- 19H-silicon carbide, (0001) in-plane biaxial strain of +2.4%, no out-of-plane cell relaxation: GFN1-xTB (tight binding) reciprocal of the direction-averaged inverse hole effective mass 0.772 m_e [experimental value: unstrained SiC (4H, P63mc): hole mass 1 m_e (density-of-states)]
- periclase (magnesium oxide): PBE+D3 reciprocal of the direction-averaged inverse hole effective mass 0.858 m_e, Voigt–Reuss–Hill shear modulus 126.9 GPa, isotropic Young's modulus in the Voigt–Reuss–Hill (VRH) scheme 299.9 GPa, single-crystal elastic constant C11 296.7 GPa, single-crystal elastic constant C12 87.09 GPa [experimental value: shear modulus 131 GPa (periclase, 298 K, VRH aggregate from single-crystal moduli), Young's modulus 300 GPa (298 K), C11 294 GPa (periclase, single crystal, 298 K), C12 93 GPa (periclase, single crystal, 298 K, adiabatic)]
- Zn2CdSe3 (zinc cadmium selenide) (Cmc21), at the lattice parameters of Zn2CdS3: r2SCAN reciprocal of the direction-averaged inverse hole effective mass 0.341 m_e
- Ruddlesden-Popper Sr2TiO4 (I4/mmm): r2SCAN reciprocal of the direction-averaged inverse hole effective mass 1.500 m_e
- berlinite aluminium phosphate (P3121), [1-100]–[11-20] shear strain: +2.4%: optB88-vdW (remark: doubtful) reciprocal of the direction-averaged inverse hole effective mass 3.894 m_e
- MnI2 (manganese iodide) (C2/m), ε = +3.6% along [010], all other strain components zero: mBJ (remark: doubtful) reciprocal of the direction-averaged inverse hole effective mass 1.159 m_e
- Sc2InGaO6 (R3), -0.75% biaxial strain in the (0001) plane: GLLB-SC (remark: doubtful) reciprocal of the direction-averaged inverse hole effective mass 2.514 m_e
- AgNO3 (silver nitrate) (R-3c): LDA reciprocal of the direction-averaged inverse hole effective mass 2.258 m_e